DFT results

Calculations on monoclinic P21/c ZrO2 with 6.25% cation-site Gd doping and 1.56% of O sites vacant for charge compensation (εxx = εyy = -2% referred to the polar phase's (001) plane, this phase's own lowest-energy orientation, one SQS realization, Zr30Gd2O63) with r2SCAN (remark: not checked against measurements) yield an εr^S (static, mean) of 18.9, a clamped static out-of-plane κ for the long axis along the film normal and the 2-fold axis in the film plane of 16.4, an average ion-clamped dielectric constant ε∞ of 4.79, a lowest principal static dielectric constant at constant strain of 16.1, an intermediate principal low-frequency dielectric constant at constant strain, ionic plus electronic of 19.8 and a largest eigenvalue of the static dielectric tensor at fixed strain of 20.8. With LDA, we obtain for monoclinic P21/c Hf0.5Zr0.5O2 with 6.25% cation-site Al doping and 1.56% of O sites vacant for charge compensation (εxx = εyy = +2% referred to the polar phase's (111) plane, this phase's own lowest-energy orientation, one SQS realization, Hf15Zr15Al2O63) (remark: not checked against measurements) an εr^S (static, mean) of 19.8, a static permittivity normal to the film at fixed strain, with its long axis at about 55° to the film's normal, its twofold axis at about 55° to the film's normal and the normal within its obtuse angle of 19.5, an average ion-clamped dielectric constant ε∞ of 5.19, a lowest principal static dielectric constant at constant strain of 16.8, an intermediate principal low-frequency dielectric constant at constant strain, ionic plus electronic of 20.3 and a largest eigenvalue of the static dielectric tensor at fixed strain of 22.4. With PBEsol, we obtain for polar orthorhombic (Pca21) HfO2 with Lu on 6.25% of the cation sites and Nb on 6.25% of the cation sites (stress-free, one quasi-random Hf28Lu2Nb2O64 cell) an εr^S (static, mean) of 23.3, a clamped static relative permittivity along a (long axis) of 20.8, a strain-clamped static dielectric constant εbb of 25.9 and an ε33^S (static, polar axis c) of 23.1. Calculations on perovskite SrTiO3 with 1 Al and 1 Nb both substituting for Ti per 8 formula units (minimum-energy configuration among those sampled, fully optimized, Pm symmetry, a ≤ b ≤ c in pseudocubic notation, monodomain, clamped-cell response at 0 K) with r2SCAN+rVV10 with PBEsol's Born charges and ε∞ (remark: this method missed its lab check; functionals disagree over twofold along one direction; the cell is polar, so this may be a frozen ferroelectric's response; omits the quantum motion that keeps real SrTiO3 non-polar) yield a mean static dielectric constant ε0 of 185, a static k-value in the a direction of 113, a b-axis static dielectric constant of 114 and a static permittivity εc of 327. With LDA, we obtain for the tetragonal P42/nmc phase of HfO2 with Gd (6.25% of cation sites) and Si (3.12% of cation sites), charge-balanced by vacancies on 1.56% of the O sublattice (fully relaxed, single Hf29Gd2SiO63 SQS) (remark: the same calculation in r2SCAN+rVV10 missed its lab check; the cell is held, and may deform if free) an εr^S (static, mean) of 35.8, a lowest principal static dielectric constant at constant strain of 22.7, an intermediate principal low-frequency dielectric constant at constant strain, ionic plus electronic of 38.8 and a largest eigenvalue of the static dielectric tensor at fixed strain of 45.9. With r2SCAN+rVV10 with PBEsol's Born charges and ε∞, we obtain for a (110)-oriented rock-salt MgO/BeO superlattice (2 and 2 cation planes in turn, stress-free, space group P1, pseudocubic axes a ≤ b, single domain at 0 K and fixed strain) (remark: not checked against measurements; the rock-salt cell is probably only metastable; r2SCAN+rVV10 misses the rise in permittivity seen in real (Be,Mg)O films) a mean static dielectric constant ε0 of 8.85, an ε⊥(ω = 0) normal to the layers of 7.38, a static k-value in the a direction of 8.54, a b-axis static dielectric constant of 8.51 and a static permittivity εc of 9.49. Calculations on tetragonal (P42/nmc) ZrO2 with Mg on 6.25% of the cation sites and compensating vacancies on 3.12% of the O sites (clamped to the polar phase's (111) plane at 0% biaxial strain, in its own lowest orientation, one quasi-random Zr30Mg2O62 cell) with r2SCAN (remark: the same calculation in r2SCAN+rVV10 missed its lab check) yield an εr^S (static, mean) of 38.4, a static εzz at fixed strain, z along the film normal and the fourfold axis at about 55° to z of 38.5, a lowest principal static dielectric constant at constant strain of 20.7, an intermediate principal low-frequency dielectric constant at constant strain, ionic plus electronic of 42.8 and a largest eigenvalue of the static dielectric tensor at fixed strain of 51.6. Calculations on rutile-structured TiO2 with Ti-site co-substitution of 4 Sc and 4 Ta per 8-f.u. supercell (lowest arrangement found, stress-free, space group P-421m, the ideal rutile cell's axes a ≤ b, single domain at 0 K and fixed strain) with r2SCAN+rVV10 with PBEsol's Born charges and ε∞ (remark: this method missed its lab check; undoped rutile TiO2 comes out much too soft) yield a mean static dielectric constant ε0 of 33.7, a static k-value in the a direction of 35.7, a b-axis static dielectric constant of 35.7 and a static permittivity εc of 29.8. Calculations on ZrO2 in the polar orthorhombic Pca2₁ phase with La on 6.25% of the cation sublattice, layered by filling adjacent cation planes ⊥ b in turn, and charge-compensating vacancies on 1.56% of O sites (σ = 0, Zr30La2O63 supercell) with LDA yield an εr^S (static, mean) of 27.5, a clamped static relative permittivity along a (long axis) of 22.4, a strain-clamped static dielectric constant εbb of 28.5 and an ε33^S (static, polar axis c) of 31.5. With r2SCAN+rVV10, we obtain for tetragonal (P42/nmc) ZrO2 with Cr on 12.5% of the cation sites and compensating vacancies on 3.12% of the O sites (stress-free, one quasi-random Zr28Cr4O62 cell) (remark: this method missed its lab check; the tetragonal cell is distorted, and is tetragonal only on average) an εr^S (static, mean) of 26.6, a lowest principal static dielectric constant at constant strain of 22.7, an intermediate principal low-frequency dielectric constant at constant strain, ionic plus electronic of 26.6 and a largest eigenvalue of the static dielectric tensor at fixed strain of 30.6. With PBEsol, we obtain for monoclinic (P21/c) ZrO2 with Y on 6.25% of the cation sites and Ta on 6.25% of the cation sites (clamped to the polar phase's (001) plane at +2% biaxial strain, in its own lowest orientation, one quasi-random Zr28Y2Ta2O64 cell) (remark: not checked against measurements) an εr^S (static, mean) of 20.8, a strain-clamped static permittivity along the film normal, with both the long axis and the twofold axis in the plane of the film of 23.8, an average ion-clamped dielectric constant ε∞ of 5.27, a lowest principal static dielectric constant at constant strain of 17.4, an intermediate principal low-frequency dielectric constant at constant strain, ionic plus electronic of 21.3 and a largest eigenvalue of the static dielectric tensor at fixed strain of 23.8. Calculations on TiO2 (structure type: anatase) ((112) epilayer, biaxial strain -3%, SG C2/c, parent anatase axes, a ≤ b, single domain, T = 0 K, const. strain) with r2SCAN+rVV10 with PBEsol's Born charges and ε∞ (remark: this method missed its lab check) yield a mean static dielectric constant ε0 of 43.0, an out-of-plane static κ of 57.1, a static k-value in the a direction of 51.1, a b-axis static dielectric constant of 51.1 and a static permittivity εc of 26.9.